Simulation summary

1. Fr2LiScF6 (Fm-3m): r²SCAN closest Sc–F contact distance 2.05 Å, closest Li–F contact distance 2.36 Å, closest Fr–F contact distance 3.12 Å
2. HfMnRuIr (F$\bar{4}$3m): r²SCAN closest Hf–Ru contact distance 2.72 Å, closest Mn–Ir contact distance 2.72 Å, closest Mn–Ru contact distance 2.72 Å
3. Dy2Al (Pnma): r²SCAN closest Dy–Al contact distance 3.05 Å
4. CoRhPt$_{2}$ (P4mm): r²SCAN closest Co–Rh contact distance 2.56 Å, closest Co–Pt contact distance 2.62 Å, closest Pt–Pt contact distance 2.72 Å
5. Pt3Zn2Al (Cmmm): r²SCAN closest Pt–Al contact distance 2.62 Å, closest Pt–Zn contact distance 2.63 Å
6. NaGaSeS (I212121): r²SCAN+rVV10 closest Ga–S contact distance 2.28 Å, closest Ga–Se contact distance 2.40 Å, closest Na–S contact distance 2.77 Å
7. Li$_{4}$FeNbPo$_{2}$O$_{12}$ (P1): r²SCAN closest Fe–O contact distance 1.92 Å, closest Li–O contact distance 1.92 Å, closest Nb–O contact distance 1.92 Å, closest Po–O contact distance 2.02 Å
8. LiInSnCl$_{6}$ (P$\bar{3}$1c): r²SCAN+rVV10 closest In–Cl contact distance 2.53 Å, closest Li–Cl contact distance 2.54 Å, closest Sn–Cl contact distance 2.84 Å
9. tetragonal Na2CuSnSe4 (I-4): r²SCAN+rVV10 closest Cu–Se contact distance 2.38 Å, closest Sn–Se contact distance 2.54 Å, closest Na–Se contact distance 2.85 Å
10. Cs$_{3}$Cr$_{2}$Br$_{7}$ (I4/mmm): r²SCAN+U+rVV10 closest Cr–Br contact distance 2.61 Å, closest Cs–Br contact distance 3.60 Å
11. Pm3MgAlS7 (P63): r²SCAN closest Al–S contact distance 2.23 Å, closest Mg–S contact distance 2.54 Å, closest Pm–S contact distance 2.82 Å
12. TbCoGa (Pnma): r²SCAN closest Co–Ga contact distance 2.54 Å, closest Tb–Co contact distance 2.87 Å
13. BaNi$_{2}$In$_{8}$O$_{15}$ (Cmc2$_{1}$): r²SCAN+U closest Ni–O contact distance 2.07 Å, closest In–O contact distance 2.09 Å, closest Ba–O contact distance 2.78 Å
14. Ba2RhPtIn6 (Immm): r²SCAN closest Rh–In contact distance 2.56 Å, closest Pt–In contact distance 2.61 Å, closest Ba–In contact distance 3.68 Å
15. Ti$_{4}$Pd$_{5}$Al (Pmmm): r²SCAN closest Ti–Pd contact distance 2.73 Å, closest Pd–Al contact distance 2.74 Å
16. Sc$_{4}$W$_{2}$Al$_{3}$C$_{3}$ (C2/c): r²SCAN closest W–C contact distance 2.08 Å, closest Sc–C contact distance 2.27 Å, closest Al–Al contact distance 2.68 Å
17. Ti$_{6}$PdGe$_{2}$ (P$\bar{6}$2m): r²SCAN closest Ti–Pd contact distance 2.54 Å, closest Ti–Ge contact distance 2.66 Å
18. GeAsP (P2$_{1}$): r²SCAN+rVV10 closest As–P contact distance 2.33 Å, closest Ge–P contact distance 2.34 Å
19. Li6OsN4 (P42/nmc): r²SCAN closest Os–N contact distance 1.88 Å, closest Li–N contact distance 1.98 Å
20. Ba$_{4}$AsPI$_{2}$ (P2/m): r²SCAN+rVV10 closest Ba–P contact distance 3.20 Å, closest Ba–As contact distance 3.24 Å, closest Ba–I contact distance 3.67 Å
21. Ca$_{6}$GaGe$_{2}$ (Immm): r²SCAN closest Ge–Ge contact distance 2.55 Å, closest Ca–Ge contact distance 2.98 Å, closest Ca–Ga contact distance 3.23 Å
22. Cr$_{4}$(P$_{4}$O$_{13}$)(PO$_{4}$)(P$_{2}$O$_{7}$) (P$\bar{1}$): r²SCAN+U closest P–O contact distance 1.48 Å, closest Cr–O contact distance 1.86 Å
23. TaNbGaB (P-3m1): r²SCAN closest Ta–B contact distance 2.23 Å, closest Nb–B contact distance 2.24 Å, closest Nb–Ga contact distance 2.82 Å
24. SrCuMgF$_{6}$ (P$\bar{3}$1c): r²SCAN closest Mg–F contact distance 1.98 Å, closest Cu–F contact distance 2.02 Å, closest Sr–F contact distance 2.44 Å